{"formula": "AuPd3", "sg": "Cmmm", "case": "at 3 GPa", "xc": "OFR2", "electronic density of states near the Fermi level (within about 0.2 eV) [states/eV per atom]": 1.442, "avg. Fermi velocity vF [10⁵ m/s]": 2.790}
{"formula": "Ta-Cu compound Ta9Cu", "sg": "Cmmm, #65", "case": "at the lattice parameters of V9Cu", "xc": "GAM", "electronic density of states near the Fermi level (within about 0.2 eV) [states/eV per atom]": 0.869}
{"formula": "Mn4NiC2As", "sg": "P-6m2", "case": "+1.6% biaxial strain in the (11-20) plane", "xc": "GGA-PBEsol", "electronic density of states near the Fermi level (within about 0.2 eV) [states/eV per atom]": 0.738, "DOS spin polarization near EF [%]": -13.58, "max. atomic spin moment ms [μB]": 2.084, "total energy per atom referenced to zero strain [meV per atom]": 5.448, "average in-plane stress (σxx + σyy)/2 (tensile > 0) [GPa]": 5.161}
{"formula": "Si3GeSn2", "sg": "P3m1, #156", "case": "-1% equibiaxial strain in (0001)", "xc": "r²SCAN", "average volume per atom [A^3/atom]": 25}
{"formula": "Mg2Zn3SSe4", "sg": "R3m, #160", "case": "-1.5% equibiaxial strain in (10-10)", "xc": "GGA-PBEsol", "electron effective mass m* [m₀]": 0.15}
{"formula": "Ag2CaSiS4", "sg": "Pmn21, #31", "case": "+3% equibiaxial strain in (001)", "xc": "LDA", "average volume per atom [A^3/atom]": 22}
{"formula": "sodium aluminum silicide NaAlSi", "sg": "P4/nmm, #129", "case": "+1% equibiaxial strain in (001)", "xc": "PET-OMat-S (machine-learned potential)", "remark": "without LO-TO splitting", "highest-frequency Γ mode without LO–TO splitting [cm⁻¹]": 369}
{"formula": "V-Ir compound V7Ir", "sg": "Im-3m, #229", "xc": "BEEF-vdW", "compression modulus [GPa]": 211}
{"formula": "molybdenum carbide MoC", "sg": "P63/mmc, #194", "case": "at the lattice parameters of MoN", "xc": "GGA-PBEsol", "Debye temperature from elastic constants [K]": 814.2, "measured": "unstrained MoC (phase not stated): Debye temperature = 620 K"}
{"formula": "zinc scandium aluminum telluride ZnScAlTe4", "sg": "I-4, #82", "xc": "PET-OMAD-S (machine-learned potential)", "average volume per atom [A^3/atom]": 32}
{"formula": "Ta-Pt compound Ta2Pt3", "sg": "Cmcm, #63", "xc": "PET-MAD-S 1.6 (machine-learned potential)", "ΔHf [eV atom⁻¹]": -0.7}
{"formula": "LiAgAuTaTe4", "sg": "P222, #16", "xc": "r²SCAN", "remark": "doubtful", "hole conductivity effective mass (directional harmonic mean) [m₀]": 0.527}